According to RPBE, diffusion of the interstitial H along the coincidence interface of Si-terminated CoSi2(111) with bcc Ta(110) (5:8 interface supercell, azimuthal rotation 24.7°, misfit strain of 0.5% and -1.5% taken up by Ta) (remark: the same calculation in r2SCAN missed its lab check; an idealized interface; the defect probably lies lower away from the interface) has a segregation energy of the defect from the CoSi₂ lattice interior (negative = trapped at the boundary) of -0.96 eV.